Simulation summary

* Hf2Zr3C2N3 in #139, (110) surface, 4.6 Å slab: HSE12s (remark: doubtful: it includes the strain energy of another functional's geometry) surface energy 1.8 J/m²
* V5As3 in C2/c, P substituting for As (next to 2 As and 8 V), 1 in 12: SevenNet-0 (machine-learned potential) substitution energy -1.1 eV
* 2H-WTe2 in P63/mmc, sheet, 3 layers: HSE06 hybrid DFT calculated band gap 1.4 eV [experiment: WTe2 (1T'): band gap 0.06 eV (monolayer, film, epitaxial, approximate, spin-orbit gap, STS and ARPES)]
* TiSn3S8 in P3m1, neutral S vacancy (site 1 of 8), 48-atom cell, from the pure elements: rVV10 defect formation energy 2.1 eV
* Ir2CoNi in #139, substitutional zinc impurity at the cobalt site, Zn doping level: 20%: PBEsol+SOC density of states within about 0.4 eV of the Fermi level 1.416 states/eV per atom, largest spin moment on one atom 0.525 μB, largest orbital moment on one atom, in size 0.044 μB
* Ru3PtGeSi3, (110) surface slab, about 11 Å thick, with vanadium in place of the outermost silicon: GGA-PBEsol density of states within about 0.2 eV of the Fermi level 0.579 states/eV per atom, spin polarisation near the Fermi level 23.79 %, largest spin moment on one atom 0.889 μB
* RuNiCuAl2 in #107, (100) surface, 7.4 Å slab: r2SCAN meta-GGA work function 4.0 eV
* Y6Bi5Te in C2/m, (010) surface, 13.2 Å film: SevenNet-0 (machine-learned potential) surface energy 0.7 J/m²
* Ta3AlC2 MAX phase, substitutional vanadium impurity at the tantalum site (3-fold site), 1/24 substitution: HSE06 hybrid DFT density of states within about 0.4 eV of the Fermi level 0.143 states/eV per atom
* RhBiSe in #198, (001) surface, 12.6 Å slab: optB86b-vdW (remark: doubtful: it includes the strain energy of another functional's geometry) surface energy 1.0 J/m²
* Pb2Bi2S5 in #164, atomically thin sheet, 1L nanosheet: v2-sregTM electron affinity 5.2 eV
* Ni6Cu5Al in #71, (001) surface, 10.7 Å slab: r2SCAN meta-GGA density of states within about 0.2 eV of the Fermi level 0.932 states/eV per atom
* Ba2LaO3 in #71, (010) surface, 10.6 Å slab: r2SCAN meta-GGA calculated band gap 0.0 eV
* VCoSi in #186, (11-20) surface, 5.8 Å slab: r2SCAN meta-GGA work function 4.9 eV
* FePd5Au2 in #139, substitutional osmium impurity at the iron site, 1/4 substitution: TM density of states within about 0.4 eV of the Fermi level 1.022 states/eV per atom, spin polarisation near the Fermi level -6.91 %, net spin moment of the cell 2.312 μB, largest spin moment on one atom 3.365 μB
* Mg4LaGa3 in #123, neutral gallium vacancy defect (8-fold site), 32-atom supercell: GGA-PBEsol density of states within about 0.4 eV of the Fermi level 0.383 states/eV per atom